Calculated properties

* monoclinic ZrO2 in P21/c, N on O's site next to Nb on Zr's site, charge +1, spin 1/2, on the O site with 3 Zr at a mean 2.09 Å, about C1 symmetry, nucleus: N with 1 Nb at 2.02 Å and 2 Zr at 2.19 to 2.25 Å, part of the defect and with the most spin: HSE (remark: this charge is never the stable one) ¹⁴N isotropic hyperfine coupling constant 18.7 MHz, dipolar hyperfine coupling T of ¹⁴N (A∥ = A_iso + 2T) 36.1 MHz, e²Qq/h (¹⁴N) 6.05 MHz, EFG asymmetry parameter η 0.19, Voronoi spin population of the atom 0.842 electrons, PAW-sphere s spin population of the atom 0.017 electrons
* Y on a Hf site at the (100) twin boundary of monoclinic HfO₂, charge -1, one solute atom per 1.10 nm²: r²SCAN (remark: not checked against measurements; no finite-size charge correction) energy change on moving the solute from a substitutional site in bulk HfO₂ to the most stable segregation site -0.06 eV
* clean Co(0001), ordered monolayer of the carboxylic acid C13H23F3O2 (R-COOH → RCOO* + ½ H2, R = 12,12,12-trifluorododecyl), 3.81 molecules per nm², 1 per cell: rev-vdW-DF2 (remark: this kind of calculation missed its lab check) monolayer thickness (top atom of the uncoated surface to top atom of the molecules, excluding H) 14.6 Å
* trigonal diniobium nitride in P3̄1m, Ir solute, rich limits set by the pure elements or spontaneous vacancies, ignoring other compounds: RPBE on r²SCAN geometries (remark: the same calculation in r2SCAN missed its lab check) activation energy for Nb-vacancy-mediated diffusion at equilibrium under Nb-rich conditions, referenced to the most stable site 4.92 eV, equilibrium Ea for Nb-vacancy-assisted diffusion from the ground-state site, N-rich 3.71 eV